At the transition-state theory with Eckart tunneling on ωB97M-V//ωB97X-D3(BJ) level, the gas-phase silylation SiCl4 + SiH2Cl2 → SiHCl2SiCl3 + HCl (remark: not checked against measurements) shows a high-pressure-limit log₁₀(reaction efficiency per collision) at 100 °C of -44.3, a high-pressure-limit log₁₀(reaction efficiency per collision) at 200 °C of -35.9, a high-pressure-limit log₁₀(reaction efficiency per collision) at 300 °C of -30.5 and a high-pressure-limit log₁₀(reaction efficiency per collision) at 400 °C of -26.6.